{"formula": "TaNbW4Mo2", "sg": "P-4m2", "case": "Zr replacing W (ZrW) (site 1 of 3), dopant: Zr, 25%", "xc": "DFT (r2SCAN)", "density of electronic states g(E) within roughly 0.4 eV on either side of the Fermi level [states/eV per atom]": 0.731}
{"formula": "Ba2CuO3", "sg": "Immm", "xc": "TM", "density of electronic states g(E) within roughly 0.4 eV on either side of the Fermi level [states/eV per atom]": 0.129}
{"formula": "Pt2AuAg3", "sg": "P-3m1", "xc": "DFT (PBEsol)", "density of electronic states g(E) within roughly 0.4 eV on either side of the Fermi level [states/eV per atom]": 0.372, "Hill shear modulus [GPa]": 57.86, "Young's modulus (Voigt–Reuss–Hill average) [GPa]": 156.8, "C11 [GPa]": 306.4, "C12 [GPa]": 135.3, "C13 [GPa]": 121.7}
{"formula": "Zr2Nb2CN", "sg": "P4mm", "xc": "r2SCAN+SOC", "density of electronic states g(E) within roughly 0.4 eV on either side of the Fermi level [states/eV per atom]": 0.637}
{"formula": "Sc2PdZn5", "sg": "P21/m", "case": "neutral vacancy on the Zn sublattice (VZn) (10-fold site), 32 atoms per supercell", "xc": "HISS", "density of electronic states g(E) within roughly 0.4 eV on either side of the Fermi level [states/eV per atom]": 0.381}
{"formula": "Hf5CuSb3", "sg": "P63/mcm", "xc": "hybrid DFT (HSE06)", "density of electronic states g(E) within roughly 0.4 eV on either side of the Fermi level [states/eV per atom]": 0.424}
{"formula": "NbSe2", "sg": "P63/mmc", "case": "Bi replacing Nb (BiNb) (site 2 of 2), 1 out of 12", "xc": "rev-vdW-DF2", "density of electronic states g(E) within roughly 0.4 eV on either side of the Fermi level [states/eV per atom]": 0.580}
{"formula": "Ta3NbW5", "sg": "Imm2", "xc": "r2SCAN+D3(BJ)-ATM", "density of electronic states g(E) within roughly 0.4 eV on either side of the Fermi level [states/eV per atom]": 0.643, "energy relative to the composition-weighted average of Nb4W5 and Ta4W5 in their I4/mmm forms [meV per atom]": 1.020}
{"formula": "TaNi6Zn", "sg": "P-6m2", "xc": "hybrid DFT (HSE06)", "density of electronic states g(E) within roughly 0.4 eV on either side of the Fermi level [states/eV per atom]": 0.343}
{"formula": "Ti3TaNb2Ge4", "sg": "Amm2", "xc": "DFT (PBEsol)", "density of electronic states g(E) within roughly 0.4 eV on either side of the Fermi level [states/eV per atom]": 0.444, "energy relative to the composition-weighted average of Ti3Ta3Ge4 and Ti3Nb3Ge4 in their Amm2 forms [meV per atom]": 7.438}
{"formula": "Ba2GaAl4Si3", "sg": "P-4m2", "xc": "HISS", "density of electronic states g(E) within roughly 0.4 eV on either side of the Fermi level [states/eV per atom]": 0.283}
{"formula": "RuPtAl2", "sg": "P4/mmm", "xc": "MS-B86bl", "density of electronic states g(E) within roughly 0.4 eV on either side of the Fermi level [states/eV per atom]": 0.168}
{"formula": "Y5Ru2Au", "sg": "Fmmm", "case": "neutral vacancy on the Ru sublattice (VRu) (site 1 of 2), 32 atoms per supercell", "xc": "r2SCAN+SOC", "density of electronic states g(E) within roughly 0.4 eV on either side of the Fermi level [states/eV per atom]": 0.803}
{"formula": "double perovskite Ba2LiOsO6", "case": "neutral vacancy on the Ba sublattice (VBa), 40 atoms per supercell", "xc": "AM05", "density of electronic states g(E) within roughly 0.4 eV on either side of the Fermi level [states/eV per atom]": 0.417}
{"formula": "B11 TiAg", "sg": "P4/nmm", "case": "Hf substituting for Ti, 1 in 16", "xc": "DFT (PBEsol)", "density of electronic states g(E) within roughly 0.4 eV on either side of the Fermi level [states/eV per atom]": 0.568}
{"formula": "4Hc-TaSe2", "sg": "P63mc", "case": "Sn substituting for Ta (site 1 of 2), 1 in 12", "xc": "BEEF-vdW", "density of electronic states g(E) within roughly 0.4 eV on either side of the Fermi level [states/eV per atom]": 0.645}